Formula & System & Functional & Remark & Ir-O bond length in the transition state (breaking bond) [Å] & Rigid-slab imaginary frequency at the first-order saddle point, given as a positive number [cm⁻¹] & Transition-state net Bader charge of the adsorbate [e] & ZPE difference between transition state and initial state [eV] \\
\hline
reaction Ir(hfac)(CO)2* → Ir(CO)2* + hfac* on Ir(211) precovered with 2.2 B per nm² & 1.82 nm² cell, hfac: hexafluoroacetylacetonate & rev-vdW-DF2 & DFT didn't follow the whole path & 3.45 & 50 & -0.82 & -0.07 \\